clean NiSi(010) (Pnma setting, b the shortest axis), O atom (bonded to C and Ti, and to Ni of the surface) of intact adsorbed Ti(OiPr)4, θ = 0.44 nm⁻² by r2SCAN ΔSCF on r2SCAN+rVV10 geometries (remark: not checked against measurements; the thin slab distorts; the surface is metastable, as it has a lower form; partly dissociated, with a bond stretched by over 18%) -> core-level O 1s binding-energy shift (relative to O bonded to C and Ti in gaseous Ti(OiPr)4, after adding the adsorbate-free surface's work function) -0.20 eV, initial-state part of the O 1s shift (relative to O bonded to C and Ti in gaseous Ti(OiPr)4, after adding the adsorbate-free surface's work function) 1.99 eV, final-state (screening) part of the O 1s shift (relative to O bonded to C and Ti in gaseous Ti(OiPr)4, after adding the adsorbate-free surface's work function) -2.19 eV
amorphous Al2O3 on amorphous In3GaZn2O8, O atom (bonded to 1 Ga at 1.84 Å and 2 In at 2.15 to 2.18 Å; 5.1 Å from the defect's centre; 1.3 Å into the amorphous In3GaZn2O8 from the interface) at an O vacancy (charge 0; 1.1 Å into the amorphous In3GaZn2O8 from the interface) in a stack by PBEsol ΔSCF on HSE06 geometries (remark: atoms' shifts narrowly missed their lab check; one small model of the interface; includes a wider rearrangement of the stack; atoms move off their sites) -> EB(O 1s, with defect) − EB(O 1s, same atom without defect) -0.02 eV, initial-state contribution to the O 1s core-level shift relative to the same atom without the defect -0.07 eV, final-state component of the O 1s CLS vs. the same atom in the defect-free cell 0.05 eV
SiO₂-on-silicon system with (001) substrate orientation, added O atom (bonded to 2 Si at 1.64 to 1.65 Å with an angle of 136°; 0.7 Å into the Si from the interface) at a Si dangling bond (backed by three Si, a model of the Pb1 centre) with added O (charge 0; spin moment 1 μB; 0.6 Å into the Si from the interface) in a stack by HSE06 ΔSCF (remark: atoms' shifts narrowly missed their lab check; one small model of the interface; the mean of any spin-split line; the defect has rebonded away from its first site; includes this model's interface dipole) -> ΔBE(O 1s) vs. the interior mean of defect-free amorphous SiO₂ -1.62 eV
amorphous In-Zn oxide (In:Zn = 2:1), hydroxyl's O at interstitial H (charge -1; with two electrons trapped on metals) by r2SCAN ΔSCF (remark: a learned potential made the glass; without the cell's charged background, about 0.2 eV higher per unit of positive charge; most sites may ionize in a larger cell; some sites aren't minima in HSE06; most sites include a lasting rearrangement of the glass; most sites are probably less stable than at charge +1) -> O 1s core-level shift (CLS) averaged over 33 sites and referenced to the mean O binding energy in the defect-free film 1.13 eV, O 1s core-level binding energy shift relative to the O average in the defect-free film (minimum over 33 sites) 0.45 eV, O 1s binding energy minus its mean over O atoms in the defect-free film, highest of 33 sites 1.83 eV, ΔEB(O 1s) relative to the O average in the defect-free film (mean of the 6 sites coordinated to 2 In) 1.01 eV, average O 1s BE shift for the 7 sites with 2 In and 1 Zn nearest neighbors (vs. the O mean in the defect-free film) 1.35 eV, ΔEB(O 1s) relative to the O average in the defect-free film (mean of the 6 sites coordinated to 3 In) 1.06 eV
hydroxylated monoclinic ZrO₂ (1̄11) facet with 4.5 μ-OH groups per nm², O atom (bonded to C and Hf, and to Zr of the surface) of intact adsorbed Hf(MeCp)2Me(OMe), θ = 0.75 nm⁻² by HSE06 ΔSCF on r2SCAN+rVV10 geometries (remark: not checked against measurements) -> core-level O 1s binding-energy shift (relative to O bonded to C and Hf in gaseous Hf(MeCp)2Me(OMe)) -0.59 eV
amorphous HfO2 on amorphous Al2O3, O atom (bonded to 1 Al at 1.71 Å and 1 Hf at 1.95 Å with an angle of 152°; 3.2 Å from the defect's centre; 0.4 Å into the amorphous HfO2 from the interface) at an O vacancy with added F (charge +1; 0.1 Å into the amorphous Al2O3 from the interface) in a stack by r2SCAN ΔSCF on HSE06 geometries (remark: atoms' shifts narrowly missed their lab check; one small model of the interface; includes a wider rearrangement of the stack; atoms move off their sites) -> EB(O 1s, with defect) − EB(O 1s, same atom without defect) -0.84 eV
a-SiO₂ on a-InGaZnO₄ (model 2), O atom (bonded to 1 H at 0.97 Å, 1 Zn at 1.94 Å and 1 In at 2.15 Å; bonded to the added H; 1.8 Å into the amorphous InGaZnO4 from the interface) at Cu on Ga's site with added H (charge -1; 3.7 Å into the amorphous InGaZnO4 from the interface) in a stack by PBEsol ΔSCF on HSE06 geometries (remark: atoms' shifts narrowly missed their lab check; one small model of the interface; includes a wider rearrangement of the stack; a lower structure may be missing) -> EB(O 1s, with defect) − EB(O 1s, same atom without defect) 1.16 eV, initial-state contribution to the O 1s core-level shift relative to the same atom without the defect 0.71 eV, final-state component of the O 1s CLS vs. the same atom in the defect-free cell 0.45 eV
(001)-oriented anatase TiO₂ after surface hydroxylation (4.7 × 10¹⁴ terminal OH groups/cm²), O atom (in C3H8O2Ti; bonded to H and Ti; accepting an H bond from O, donating an H bond to O) of the adsorbed product of the step (O)2Ti(OiPr)2* + H2O → (O)2Ti(OH)(OiPr)* + iPrOH (earlier: Ti(OiPr)4 binds at O-H and loses OiPr as iPrOH, then the grafted group loses OiPr as iPrOH to another O-H), θ = 0.78 nm⁻² by HSE06 ΔSCF on r2SCAN+rVV10 geometries (remark: not checked against measurements; the real surface's full reconstruction is left out; the product may have lower forms) -> O 1s core-level shift with respect to O bound to 2 H atoms in gaseous H₂O -3.31 eV
a-In-Ga-O (cation ratio In:Ga = 1:2), O atom (neighbours Ga at 1.84 Å (which has 4 O), In at 2.03 Å (4 O), In at 2.23 Å (4 O); 3.54 Å from the defect) at an O vacancy (charge 0; the missing O was bonded to 1 In and 2 Ga; nearest metals In at 1.6 Å, Ga at 1.7 Å, Ga at 2.4 Å, Ga at 3.2 Å and Ga at 3.7 Å) by LAK ΔSCF on r2SCAN geometries (remark: not checked against measurements; a learned potential made the glass) -> ΔEB(O 1s) with respect to the pristine-film O average -0.06 eV
hydroxylated hexagonal La2O3(0001), with 10.0 OH per nm², O atom (in C6H19N3OTa; bonded to H and Ta, and to 2 La of the surface; donating an H bond to O) of the adsorbed product of the step O-Ta(NMe2)4* + H2O → O-Ta(NMe2)3(OH)* + HNMe2 (earlier: Ta(NMe2)5 binds at O-H and loses NMe2 as HNMe2), coverage 0.83 per nm² by HSE06 ΔSCF on r2SCAN+rVV10 geometries (remark: its lab check passed, but had no case like this; one of several forms of this termination; the surface is metastable, as it has a lower form; the substrate's O line converged slowly; the product may have lower forms; a little less sure, as it converged slowly) -> EB(O 1s) − EB(substrate O 1s) 2.67 eV
amorphous In-Ga-Zn-O (In:Ga:Zn = 3:2:1), O atom (neighbours Ga at 1.91 Å (which has 4 O), In at 2.05 Å (5 O), In at 2.14 Å (5 O); 2.52 Å from the defect) at an O vacancy holding one H (charge -1; as H on metal; the missing O was bonded to 2 In, 1 Ga and 1 Zn; nearest metals Ga at 1.9 Å, Zn at 2.1 Å, In at 2.2 Å, In at 2.4 Å and In at 3.6 Å) by LAK ΔSCF on r2SCAN geometries (remark: not checked against measurements; a learned potential made the glass; it may ionize in a larger cell; metals trap two of the electrons, and in HSE06 such forms are almost never as stable as charge +1; without the cell's charged background, about 0.2 eV higher per unit of positive charge) -> ΔEB(O 1s) with respect to the pristine-film O average -0.78 eV
a-Ga-Zn-O (cation ratio Ga:Zn = 1:1), O atom (neighbours Ga at 1.83 Å (which has 4 O), Ga at 1.90 Å (4 O), Zn at 1.98 Å (4 O); 3.75 Å from the defect) at an O vacancy (charge 0; the missing O was bonded to 2 Ga and 2 Zn; nearest metals Ga at 1.2 Å, Ga at 1.6 Å, Zn at 2.4 Å, Zn at 2.4 Å and Zn at 3.4 Å) by HSE06 ΔSCF on r2SCAN geometries (remark: not checked against measurements; a learned potential made the glass) -> ΔEB(O 1s) with respect to the pristine-film O average -0.28 eV
amorphous In-Ga-Zn-O (In:Ga:Zn = 2:1:3), O atom (neighbours Ga at 1.89 Å (which has 5 O), In at 2.15 Å (5 O), In at 2.16 Å (6 O); 2.78 Å from the defect) at interstitial H (charge -1; as H on metal; nearest metals Zn at 1.9 Å, In at 1.9 Å, Zn at 2.1 Å, Zn at 2.2 Å and In at 3.4 Å) by r2SCAN ΔSCF (remark: not checked against measurements; a learned potential made the glass; usually not the lowest form at this charge; includes a lasting rearrangement of the glass; without the cell's charged background, about 0.2 eV higher per unit of positive charge) -> ΔEB(O 1s) with respect to the pristine-film O average -0.65 eV
a-Ga-Zn-O (cation ratio Ga:Zn = 5:1), O atom (of those within 4 Å) whose 1s level changes most at an O vacancy (charge +2) by r2SCAN ΔSCF (remark: not checked against measurements; a learned potential made the glass; without the cell's charged background, about 0.2 eV higher per unit of positive charge; some sites include a lasting rearrangement of the glass) -> O 1s core-level shift (CLS) averaged over 35 sites and referenced to the mean O binding energy in the defect-free film 0.50 eV, O 1s core-level binding energy shift relative to the O average in the defect-free film (minimum over 35 sites) -0.61 eV, O 1s binding energy minus its mean over O atoms in the defect-free film, highest of 35 sites 1.64 eV, average O 1s BE shift for the 6 sites with 2 Ga and 1 Zn nearest neighbors (vs. the O mean in the defect-free film) 0.06 eV, ΔEB(O 1s) relative to the O average in the defect-free film (mean of the 20 sites coordinated to 3 Ga) 0.72 eV, average O 1s BE shift for the 5 sites with 3 Ga and 1 Zn nearest neighbors (vs. the O mean in the defect-free film) 0.32 eV
non-crystalline Al₂O₃ layer over a non-crystalline InGaZn₄O₇ underlayer, O atom (bonded to 1 H at 0.97 Å, 2 Zn at 1.99 to 2.05 Å and 1 In at 2.22 Å; bonded to the added H; 6.7 Å into the amorphous InGaZn4O7 from the other interface) at interstitial H (charge +1; 6.9 Å into the amorphous InGaZn4O7 from the interface) in a stack by r2SCAN ΔSCF on HSE06 geometries (remark: atoms' shifts narrowly missed their lab check; one small model of the interface; atoms move off their sites) -> EB(O 1s, with defect) − EB(O 1s, same atom without defect) 1.93 eV
bare Pd(111), O atom (bonded to H and C) of intact adsorbed acetic acid, coverage 0.95 per nm² by r2SCAN ΔSCF on r2SCAN+rVV10 geometries (remark: not checked against measurements) -> O 1s BE shift (adsorbate-free surface WF added, ref. O bound to H and C in AcOH gas) -1.85 eV, initial-state part of the O 1s shift (relative to O bonded to H and C in gaseous AcOH, after adding the adsorbate-free surface's work function) 1.11 eV, final-state (screening) part of the O 1s shift (relative to O bonded to H and C in gaseous AcOH, after adding the adsorbate-free surface's work function) -2.96 eV